OH-terminated amorphous HfO$_2$ (6.7 OH nm⁻²), surface Hf atom (bonded to 6 O, and to F of the adsorbate; 3.3 Å below the adsorbate-free surface's top heavy atom) beside intact adsorbed CH2F2, coverage 0.84 per nm² by r²SCAN+rVV10 (remark: one small patch, and a learned potential made the glass) -> shortest Hf–O bond length 1.97 angstrom, max. Hf-O bond distance 2.25 angstrom, Hf–F bond length to the adsorbate 2.56 angstrom
α-cristobalite SiO2(101) with 4.9 NH2 per nm², band of the rock of NH2 bonded to Si (mixed with the motion of the slab's own bonds; 7 modes per cell) at the reacting site before the step N-H* + HfCl4 → N-HfCl3* + HCl, 1.6 nm² cell by r²SCAN+rVV10 (remark: not checked against measurements; one of several forms of this termination) -> IR intensity per cell with the field normal to the surface 110 km/mol
4H-carborundum, As$_\text{Si}$–Be$_\text{Si}$, 4H polytype, charge 0, spin 1/2, on the hexagonal site of Si and the quasi-cubic site of Si, about C1 symmetry, nucleus: C with 4 Si at 1.89 to 1.90 Å, 2.96 Å from the atom with the most spin by DD-PBE0 on HSE06 geometries -> isotropic ¹³C hyperfine coupling constant 10.6 MHz, dipolar ¹³C hyperfine coupling constant T (A∥ = a$_{iso}$ + 2T) 7.15 MHz, atomic spin population (Voronoi partitioning) 0.062 electrons